Computed values

* isolated neutral Si–Ni atom pair, lowest-lying state found, central collision (b = 0), energy in the centre-of-mass frame: scalar-relativistic Hartree-Fock (remark: not checked against measurements) turning-point distance for a collision energy of 3000 eV 0.304 Å
* isolated neutral Ba–Ir atom pair, lowest-lying state found, central collision (b = 0), energy in the centre-of-mass frame: scalar-relativistic Hartree-Fock (remark: not checked against measurements) turning-point distance for a collision energy of 300 eV 1.028 Å, turning-point distance for a collision energy of 1000 eV 0.773 Å, turning-point distance for a collision energy of 3000 eV 0.569 Å
* isolated neutral Li–As atom pair, lowest-lying state found, central collision (b = 0), energy in the centre-of-mass frame: scalar-relativistic r2SCAN (remark: not checked against measurements) turning-point distance for a collision energy of 1 eV 1.676 Å, turning-point distance for a collision energy of 3 eV 1.517 Å, turning-point distance for a collision energy of 10 eV 1.209 Å, turning-point distance for a collision energy of 30 eV 0.915 Å, turning-point distance for a collision energy of 100 eV 0.659 Å, turning-point distance for a collision energy of 300 eV 0.4577 Å
* an isolated pair of neutral Mn and Cd atoms, lowest electronic state found, head-on collision, by centre-of-mass energy: scalar-relativistic PBE0 (remark: not checked against measurements) turning-point distance for a collision energy of 1 eV 2.344 Å, turning-point distance for a collision energy of 3 eV 2.031 Å, turning-point distance for a collision energy of 10 eV 1.690 Å, turning-point distance for a collision energy of 30 eV 1.401 Å, turning-point distance for a collision energy of 100 eV 1.087 Å, turning-point distance for a collision energy of 300 eV 0.830 Å
* an isolated pair of neutral Mn and Zr atoms, lowest electronic state found, head-on collision, by centre-of-mass energy: scalar-relativistic r2SCAN (remark: not checked against measurements; r2SCAN's free Zr atom has a configuration that isn't the lowest in CCSD(T)) turning-point distance for a collision energy of 1 eV 1.600 Å, turning-point distance for a collision energy of 3 eV 1.514 Å, turning-point distance for a collision energy of 10 eV 1.376 Å, turning-point distance for a collision energy of 30 eV 1.209 Å, turning-point distance for a collision energy of 100 eV 0.993 Å
* isolated neutral B–O atom pair, lowest-lying state found, central collision (b = 0), energy in the centre-of-mass frame: scalar-relativistic Hartree-Fock (remark: not checked against measurements) turning-point distance for a collision energy of 1000 eV 0.1997 Å, turning-point distance for a collision energy of 3000 eV 0.1054 Å
* an isolated pair of neutral Al and Ge atoms, lowest electronic state found, head-on collision, by centre-of-mass energy: scalar-relativistic PBE0 (remark: not checked against measurements) turning-point distance for a collision energy of 1 eV 1.802 Å, turning-point distance for a collision energy of 3 eV 1.687 Å, turning-point distance for a collision energy of 10 eV 1.468 Å, turning-point distance for a collision energy of 30 eV 1.199 Å, turning-point distance for a collision energy of 100 eV 0.905 Å, turning-point distance for a collision energy of 300 eV 0.688 Å
* isolated neutral Fe–Cs atom pair, lowest-lying state found, central collision (b = 0), energy in the centre-of-mass frame: scalar-relativistic Hartree-Fock (remark: not checked against measurements) turning-point distance for a collision energy of 3000 eV 0.449 Å
* isolated neutral Cs–Pt atom pair, lowest-lying state found, central collision (b = 0), energy in the centre-of-mass frame: scalar-relativistic CCSD(T) (remark: not checked against measurements) turning-point distance for a collision energy of 300 eV 1.033 Å, turning-point distance for a collision energy of 3000 eV 0.571 Å
* isolated neutral K–Xe atom pair, lowest-lying state found, central collision (b = 0), energy in the centre-of-mass frame: scalar-relativistic r2SCAN (remark: not checked against measurements) turning-point distance for a collision energy of 1 eV 2.702 Å, turning-point distance for a collision energy of 3 eV 2.352 Å, turning-point distance for a collision energy of 10 eV 1.956 Å, turning-point distance for a collision energy of 30 eV 1.582 Å, turning-point distance for a collision energy of 100 eV 1.192 Å, turning-point distance for a collision energy of 300 eV 0.879 Å
* isolated neutral K–Ru atom pair, lowest-lying state found, central collision (b = 0), energy in the centre-of-mass frame: scalar-relativistic CCSD(T) (remark: not checked against measurements) turning-point distance for a collision energy of 3000 eV 0.3907 Å
* an isolated pair of neutral Rb and Lu atoms, lowest electronic state found, head-on collision, by centre-of-mass energy: scalar-relativistic CCSD(T) (remark: not checked against measurements) turning-point distance for a collision energy of 1000 eV 0.683 Å, turning-point distance for a collision energy of 3000 eV 0.505 Å
* isolated neutral Li–Ca atom pair, lowest-lying state found, central collision (b = 0), energy in the centre-of-mass frame: scalar-relativistic CCSD(T) (remark: not checked against measurements) turning-point distance for a collision energy of 1000 eV 0.2483 Å, turning-point distance for a collision energy of 3000 eV 0.1319 Å
* isolated neutral Sr–Xe atom pair, lowest-lying state found, central collision (b = 0), energy in the centre-of-mass frame: scalar-relativistic r2SCAN (remark: not checked against measurements) turning-point distance for a collision energy of 1 eV 2.813 Å, turning-point distance for a collision energy of 3 eV 2.429 Å, turning-point distance for a collision energy of 10 eV 2.034 Å, turning-point distance for a collision energy of 30 eV 1.679 Å, turning-point distance for a collision energy of 100 eV 1.291 Å, turning-point distance for a collision energy of 300 eV 0.974 Å
* an isolated pair of neutral As and Hf atoms, lowest electronic state found, head-on collision, by centre-of-mass energy: scalar-relativistic PBE0 (remark: not checked against measurements) turning-point distance for a collision energy of 300 eV 0.895 Å, turning-point distance for a collision energy of 1000 eV 0.666 Å, turning-point distance for a collision energy of 3000 eV 0.4898 Å
* isolated neutral Cr–In atom pair, lowest-lying state found, central collision (b = 0), energy in the centre-of-mass frame: scalar-relativistic PBE0 (remark: not checked against measurements) turning-point distance for a collision energy of 1 eV 2.136 Å, turning-point distance for a collision energy of 3 eV 1.946 Å, turning-point distance for a collision energy of 10 eV 1.679 Å, turning-point distance for a collision energy of 30 eV 1.406 Å, turning-point distance for a collision energy of 100 eV 1.104 Å, turning-point distance for a collision energy of 300 eV 0.837 Å
* isolated neutral As–Ta atom pair, lowest-lying state found, central collision (b = 0), energy in the centre-of-mass frame: scalar-relativistic CCSD(T) (remark: not checked against measurements; lacks spin-orbit coupling, which matters here) turning-point distance for a collision energy of 1 eV 1.803 Å, turning-point distance for a collision energy of 3 eV 1.741 Å, turning-point distance for a collision energy of 10 eV 1.607 Å, turning-point distance for a collision energy of 30 eV 1.404 Å, turning-point distance for a collision energy of 100 eV 1.136 Å
* an isolated pair of neutral N and Ru atoms, lowest electronic state found, head-on collision, by centre-of-mass energy: scalar-relativistic MP2 (remark: not checked against measurements) turning-point distance for a collision energy of 1 eV 1.225 Å, turning-point distance for a collision energy of 3 eV 1.193 Å, turning-point distance for a collision energy of 10 eV 1.112 Å, turning-point distance for a collision energy of 30 eV 0.984 Å, turning-point distance for a collision energy of 100 eV 0.803 Å, turning-point distance for a collision energy of 300 eV 0.627 Å
* isolated neutral N–Cr atom pair, lowest-lying state found, central collision (b = 0), energy in the centre-of-mass frame: scalar-relativistic CCSD(T) (remark: not checked against measurements) turning-point distance for a collision energy of 1 eV 1.216 Å, turning-point distance for a collision energy of 3 eV 1.167 Å, turning-point distance for a collision energy of 10 eV 1.057 Å, turning-point distance for a collision energy of 30 eV 0.903 Å, turning-point distance for a collision energy of 100 eV 0.714 Å, turning-point distance for a collision energy of 300 eV 0.540 Å
* an isolated pair of neutral Co and Pt atoms, lowest electronic state found, head-on collision, by centre-of-mass energy: scalar-relativistic r2SCAN (remark: not checked against measurements; r2SCAN's free Co atom has a configuration that isn't the lowest in CCSD(T); lacks spin-orbit coupling, which matters here) turning-point distance for a collision energy of 1 eV 1.709 Å, turning-point distance for a collision energy of 3 eV 1.644 Å, turning-point distance for a collision energy of 10 eV 1.501 Å, turning-point distance for a collision energy of 30 eV 1.314 Å, turning-point distance for a collision energy of 100 eV 1.077 Å
* isolated neutral Sr–Lu atom pair, lowest-lying state found, central collision (b = 0), energy in the centre-of-mass frame: scalar-relativistic LDA (remark: not checked against measurements) turning-point distance for a collision energy of 1000 eV 0.686 Å, turning-point distance for a collision energy of 3000 eV 0.508 Å
* an isolated pair of neutral Ne and Ba atoms, lowest electronic state found, head-on collision, by centre-of-mass energy: scalar-relativistic r2SCAN (remark: not checked against measurements) turning-point distance for a collision energy of 1000 eV 0.510 Å
* isolated neutral S–Ge atom pair, lowest-lying state found, central collision (b = 0), energy in the centre-of-mass frame: scalar-relativistic MP2 (remark: not checked against measurements) turning-point distance for a collision energy of 1000 eV 0.502 Å, turning-point distance for a collision energy of 3000 eV 0.3318 Å
* an isolated pair of neutral Br and Y atoms, lowest electronic state found, head-on collision, by centre-of-mass energy: scalar-relativistic Hartree-Fock (remark: not checked against measurements) turning-point distance for a collision energy of 1000 eV 0.627 Å, turning-point distance for a collision energy of 3000 eV 0.4461 Å